Calculated properties

* Si-terminated C54-TiSi$_{2}$(111) with an adlayer of CH$_{3}$O, surface cell area 1.36 nm²: r²SCAN+rVV10//rev-vdW-DF2 (remark: not checked against measurements; the surface itself rearranges; lies above a mixture of thinner and denser layers in rev-vdW-DF2) adsorbate formation energy, averaged over all adsorbates at 4.4/nm², with respect to CH$_{4}$(g), H$_{2}$O(g) and H$_{2}$(g) 0.09 eV